compound	space group	case	functional	remark	Hirshfeld moment of Si (at the core) [μB]
Fe	Im-3m	Si on Fe's site at the 1/2⟨111⟩ screw dislocation, Burgers vector 1/2⟨111⟩, line along ⟨111⟩, one defect per 7.4 Å of line	RPBE	functionals differ widely in iron	0.09